First-principles data

At the HISS level, Ca2Cu3Ga (P63/mmc) shows a calculated band gap Eg of 0.00 eV.

According to DFT (PBEsol), the (001) surface of V6Mo2Mn (C2/m) (12.6 Å film) has a calculated band gap Eg of 0.00 eV.

According to HSE06 hybrid DFT, FePd₂Ni₆ (001) (C2/m, no. 12) (10.8 Å thin film) has a calculated band gap Eg of 0.00 eV.

According to HSE06 hybrid DFT, a (110)-oriented film of Ti₂NbSb (thickness: approx. 10 Å, indexing: ordered cell, substitution: As for outermost Sb) has a calculated band gap Eg of 0.00 eV.

At the MGGAC level, ULa₂O₆ (P3̄m1, no. 164) shows a calculated band gap Eg of 2.08 eV.

According to HSE06 hybrid DFT, Mg₂ZnO₃ (C2/c, no. 15) has a calculated band gap Eg of 4.38 eV.

According to HISS, CsAuSe₃ (001) (C2/c, no. 15) (10.6 Å thin film) has a calculated band gap Eg of 2.78 eV.

At the PBEsol+D3(BJ) level, CaO₃ (100) (Aea2, no. 41) (11.3 Å thin film) shows a calculated band gap Eg of 2.26 eV.

At the HISS level, VW₂Si₆ (001) (C222, no. 21) (6.4 Å thin film) shows a calculated band gap Eg of 0.00 eV.

At the HSE06 hybrid DFT level, Cs₂TaBr₂I₄ (C2/m, no. 12) shows a calculated band gap Eg of 0.00 eV.

According to HSE06+D3, NaTaOCl4 (C2/m) has a calculated band gap Eg of 4.18 eV.

According to HSE06 hybrid DFT, CsNa₂Bi (0001) (P3̄m1, no. 164) (11.4 Å thin film) has a calculated band gap Eg of 0.33 eV.

At the HISS level, CoNiAgAl₃ (I4/mmm, no. 139) shows a calculated band gap Eg of 0.00 eV.

According to HSE06+D3, Zn4TeSe3 (R-3m) has a calculated band gap Eg of 2.15 eV.

According to HSE12s, Mg₄PtCu (100) (I422, no. 97) (12.8 Å thin film) has a calculated band gap Eg of 0.00 eV.

According to HISS, the (110) surface of Mg₃BN₃ (magnesium boronitride) (P4/mmm, no. 123) (6.5 Å thin film) has a calculated band gap Eg of 2.12 eV.